compound & space group & case & functional & remark & top zone-centre optical mode [1/cm] \\
\hline
Ba4SbTe2Br & I4/mmm & - & SevenNet-l3i5 (machine-learned potential) & without LO-TO splitting & 102 \\
K2NiF4-type Ba2SnO4 & - & applied [001]–[100] shear of +1.5% & HSE06 hybrid DFT & without LO-TO splitting & 607 \\
trigonal MgCdZn4S6 & P3m1, trigonal & - & r2SCAN meta-GGA & without LO-TO splitting & 399 \\
Ti3AuZn2 & P4mm & - & r2SCAN meta-GGA & without LO-TO splitting & 295 \\